compound & space group & system & functional & remark & result \\
\hline
cubic Te (tellurium) & Pm$\bar{3}$m, No. 221 & (0 0 1)-oriented surface, film thickness 9.5 Å & HSE12s+SOC & - & electronic DOS in a window of about ±0.2 eV centered on the Fermi energy 0.521 states/eV per atom \\
eta-carbide Nb$_3$Cr$_3$C & - & W$_{Cr}$ (6-fold site), 1 in every 12 substituted & DFT (PBEsol) & - & substitution energy 0.11 eV \\
Sc2PtSn & - & (110) film, about 9 Å thick (on the ordered crystal's own axes), with Zr for the outermost Sc & DFT (PBEsol) & - & electronic DOS in a window of about ±0.2 eV centered on the Fermi energy 0.938 states/eV per atom \\
trigonal Ti$_6$Ta$_2$Mo & P$\bar{3}$, No. 147 & Ti$_{Ta}^{0}$, periodic cell with 27 atoms & MS-PBEl & - & electronic DOS in a window of about ±0.4 eV centered on the Fermi energy 1.101 states/eV per atom \\
monoclinic KLaSiSe$_4$ & P2$_1$, No. 4 & Vac$_{K}^{0}$, periodic cell with 28 atoms & hybrid DFT (HSE06) & - & calculated largest gap near E$_F$ 3.060 eV; calculated energy of the lowest unoccupied state relative to the highest occupied state 0.000 eV \\
tetragonal Hf$_2$TiTaN & P4/mmm, No. 123 & Nb$_{Hf}$, 1 in every 12 substituted & HSEsol & - & electronic DOS in a window of about ±0.4 eV centered on the Fermi energy 0.473 states/eV per atom \\
Al5PAsSb3 & Imm2 & (100) surface, 8.4 Å film & vdW-DF2 & - & E$_{vac}$ − E$_{VBM}$ 4.87 eV \\
MgNi2P2 & I4/mmm & Cu substituting for Ni, 1 in 10 & SCAN+rVV10 & - & electronic DOS in a window of about ±0.4 eV centered on the Fermi energy 0.377 states/eV per atom \\
orthorhombic Ga$_2$AlP$_3$ & C222, No. 21 & - & DFT (PBEsol) & - & m$_h$* (harmonic average over directions) 0.254 m_0 \\
monoclinic In$_5$S$_7$ & C2/m, No. 12 & Se$_{S}$ (site 3 of 4), 1 in every 21 substituted & MS1 & - & electronic DOS in a window of about ±0.4 eV centered on the Fermi energy 0.142 states/eV per atom \\
triclinic Mn$_6$Al$_{11}$Tl & P$\bar{1}$, No. 2 & two widely spaced dopants & DFT (PBEsol) & not the ground state & electronic DOS in a window of about ±0.4 eV centered on the Fermi energy 0.550 states/eV per atom; spin polarization around the Fermi energy -32.47 %; net spin magnetic moment per cell 20.44 Bohr magnetons; maximum site-projected spin moment 1.994 Bohr magnetons; pair interaction energy E$_{int}$ (negative values indicate attraction) -0.054 eV \\
monoclinic Cs$_2$HfCl$_4$Br$_2$ & C2/m, No. 12 & - & TM & doubtful: it includes the strain energy of another functional's geometry & enthalpy of formation -2.07 eV/atom \\
orthorhombic FeAl$_6$ & Cmcm, No. 63 & Zr$_{Al}$ (site 2 of 3), 1 in every 24 substituted & DFT (PBEsol) & - & electronic DOS in a window of about ±0.4 eV centered on the Fermi energy 0.369 states/eV per atom \\
TiPt$_2$Al & - & slab cut parallel to the (110) plane, approximately 8 Å thick, with Ga on the outermost Al sites & DFT (PBEsol) & doubtful & electronic DOS in a window of about ±0.2 eV centered on the Fermi energy 0.787 states/eV per atom; maximum site-projected spin moment 0.649 Bohr magnetons \\
tetragonal Co$_5$Pt$_4$Ni$_4$(1 1 0) surface & I4/m, No. 87 & film thickness 13.0 Å & DFT (PBEsol) & - & surface energy 2.70 J m-2 \\
Sc3Zr2Co2 & - & (001) film, about 15 Å thick (on the ordered crystal's own axes), with Lu for the outermost Sc & LDA+SOC & - & work function 2.92 eV \\
barium lanthanum ruthenium oxide Ba2LaRuO6 & #2 & v(O)^{0} defect (site 3 of 3), 30 atoms/cell & vdW-DF & not the ground state & net spin magnetic moment per cell 7 Bohr magnetons; maximum site-projected spin moment 1.660 Bohr magnetons \\
orthorhombic CaLaCuSe$_2$Te & Cmcm, No. 63 & Cu$_{Te}^{0}$, 36-atom cell, chemical potentials of the pure elements & DFT-LDA & doubtful: it includes the strain energy of another functional's geometry & defect formation energy 4.04 eV \\
orthorhombic Zr$_3$Ti$_2$NbSn$_2$Pb & Amm2, No. 38 & - & DFT (r2SCAN) & - & enthalpy of formation -0.37 eV/atom \\
rhombohedral KBi$_2$SbO$_6$ & R3, No. 146 & As$_{Sb}$, 1 in every 4 substituted & DFT (PBEsol) & - & calculated largest gap near E$_F$ 2.596 eV; calculated energy of the lowest unoccupied state relative to the highest occupied state 2.596 eV \\
brownmillerite-type C2A & - & Au$_{Al}$ (6-fold site), 1 in every 8 substituted & rev-vdW-DF2 & - & calculated largest gap near E$_F$ 2.100 eV; calculated energy of the lowest unoccupied state relative to the highest occupied state 2.100 eV \\
A15 V$_3$Sn & - & - & r²SCAN+rVV10 & - & electronic DOS in a window of about ±0.4 eV centered on the Fermi energy 1.251 states/eV per atom \\
tetragonal Ba$_2$TaRuO$_6$ & P4/mmm, No. 123 & C$_{i}^{0}$, 30-atom cell, chemical potentials of the pure elements & BEEF-vdW & doubtful: it includes the strain energy of another functional's geometry & defect formation energy 3.45 eV \\
monoclinic Fe$_3$Co$_2$Ni$_3$B$_4$ & Cm, No. 8 & - & DFT (PBEsol) & - & enthalpy of formation -0.32 eV/atom \\
hexagonal FeCoPt(11$\bar{2}$0) surface & P$\bar{6}$m2, No. 187 & film thickness 6.1 Å & DFT (PBEsol) & - & electronic DOS in a window of about ±0.2 eV centered on the Fermi energy 0.838 states/eV per atom; spin polarization around the Fermi energy -60.26 %; maximum site-projected spin moment 2.889 Bohr magnetons \\
rhombohedral CoCl$_3$ (cobaltic chloride) & R$\bar{3}$, No. 148 & two-dimensional (2D) nanosheet, 2 layers thick & rev-vdW-DF2 & - & m$_h$* (harmonic average over directions) 2.939 m_0 \\
ZrTeSe & Cm & - & DFT (PBEsol) & - & bulk elastic modulus 74 GPa \\
rhombohedral Sc$_4$Ru$_3$Ga(10$\bar{1}$0) surface & R$\bar{3}$m, No. 166 & film thickness 3.9 Å & HSEsol & - & electronic DOS in a window of about ±0.2 eV centered on the Fermi energy 0.418 states/eV per atom \\
Ba2ZnO3 & C2/c & Cs substituting for Ba (site 1 of 2), 1 in 8 & BLYP & doubtful: it includes the strain energy of another functional's geometry & substitution energy 3.93 eV \\
HfZr2Se2Te4 & Cm & sheet, 1 layer & HSE06+D3(BJ) & doubtful: it includes the strain energy of another functional's geometry & enthalpy of formation -0.99 eV/atom \\
rhombohedral Cr$_3$N$_2$(0001) surface & R$\bar{3}$c, No. 167 & film thickness 4.7 Å & DFT (r2SCAN) & - & surface energy 2.00 J m-2 \\
tetragonal Ta$_4$FePt & P4/mcc, No. 124 & Vac$_{Fe}^{0}$, periodic cell with 24 atoms & hybrid DFT (HSE06) & - & electronic DOS in a window of about ±0.4 eV centered on the Fermi energy 0.741 states/eV per atom \\